DFT results

wet-etch step in which HF and H3O⁺ in water jointly break the Si-N bond of the SiCN cluster model Si(CH3)(NH2)2-NHSiH3, microsolvated by 3 additional H2O, c(preassociated etchant) = 1 mol/L, associative path by PBE0-D3(BJ)/SMD//B3LYP-D4 (remark: this method missed its lab check; in ωB97M-V/SMD it lies below a neighboring minimum, so is no barrier from that side) -> Gibbs energy of the second transition state relative to the separated reactants (2 H transfers, 25 °C) -60.5 kJ/mol, Gibbs energy of the third transition state relative to the separated reactants (H transfer, 25 °C) -57.6 kJ/mol
the third intermediate in the aqueous cleavage of the Si-N bond of SiCl(OH)2-NHSiH3 (a cluster model of nitride with leftover Cl) by water, 3 further explicit waters, in pure water, associative path; at this point: adduct by ωB97M-V/SMD//B3LYP-D4 -> Si-N Wiberg bond order (bond to the leaving group) 0.48, intrinsic atomic orbital charge on the central Si 1.77 e, intrinsic atomic orbital charge on the leaving N -0.95 e